W2MoSe6 (P-6m2); r2SCAN+rVV10 and r2SCAN; frequency of the most intense IR-active phonon 287 1/cm; IR intensity of the most intense mode 85.8 km/mol; summed IR intensity ΣI_IR 149 km/mol; highest longitudinal-optic (LO) polar mode frequency 355 1/cm
CaSc2ZrO6 (R3); r²SCAN; frequency of the most intense IR-active phonon 307 1/cm; IR intensity of the most intense mode 2191 km/mol; summed IR intensity ΣI_IR 10946 km/mol; highest longitudinal-optic (LO) polar mode frequency 711 1/cm
CaAlSiO4(OH) (P212121); r²SCAN; frequency of the most intense IR-active phonon 2696 1/cm; IR intensity of the most intense mode 2640 km/mol; summed IR intensity ΣI_IR 9420 km/mol; highest longitudinal-optic (LO) polar mode frequency 2795 1/cm
Sr3SiO5 (P4/ncc, tetragonal); r²SCAN; frequency of the most intense IR-active phonon 900 1/cm; IR intensity of the most intense mode 1211 km/mol; summed IR intensity ΣI_IR 5529 km/mol; highest longitudinal-optic (LO) polar mode frequency 993 1/cm
Pd2Sc2O7 (Fd-3m, cubic); r²SCAN; frequency of the most intense IR-active phonon 669 1/cm; IR intensity of the most intense mode 3031 km/mol; summed IR intensity ΣI_IR 8149 km/mol; highest longitudinal-optic (LO) polar mode frequency 719 1/cm
LaSiBO5 (P31, trigonal); r²SCAN; frequency of the most intense IR-active phonon 868 1/cm; IR intensity of the most intense mode 1694 km/mol; summed IR intensity ΣI_IR 7163 km/mol; highest longitudinal-optic (LO) polar mode frequency 1144 1/cm
La3CdAlS7 (P63, hexagonal); r²SCAN; frequency of the most intense IR-active phonon 203 1/cm; IR intensity of the most intense mode 1155 km/mol; summed IR intensity ΣI_IR 6305 km/mol; highest longitudinal-optic (LO) polar mode frequency 480 1/cm
Ca2NiTiO6 (R-3, rhombohedral); r2SCAN+U; frequency of the most intense IR-active phonon 580 1/cm; IR intensity of the most intense mode 3857 km/mol; summed IR intensity ΣI_IR 19167 km/mol; highest longitudinal-optic (LO) polar mode frequency 739 1/cm
Ba(O2)F3 (P-1, triclinic); r2SCAN+rVV10 and HSE06; frequency of the most intense IR-active phonon 463 1/cm; IR intensity of the most intense mode 257 km/mol; summed IR intensity ΣI_IR 1588 km/mol; highest longitudinal-optic (LO) polar mode frequency 1672 1/cm
K2SnO2 (P212121, orthorhombic); r²SCAN; frequency of the most intense IR-active phonon 489 1/cm; IR intensity of the most intense mode 561 km/mol; summed IR intensity ΣI_IR 2143 km/mol; highest longitudinal-optic (LO) polar mode frequency 624 1/cm
ZnSc2F8 (C2/m, monoclinic); r²SCAN; frequency of the most intense IR-active phonon 368 1/cm; IR intensity of the most intense mode 904 km/mol; summed IR intensity ΣI_IR 4142 km/mol; highest longitudinal-optic (LO) polar mode frequency 705 1/cm
KZrVF7 (Pnna, orthorhombic); r2SCAN+U and HSE06; frequency of the most intense IR-active phonon 482 1/cm; IR intensity of the most intense mode 682 km/mol; summed IR intensity ΣI_IR 2875 km/mol; highest longitudinal-optic (LO) polar mode frequency 608 1/cm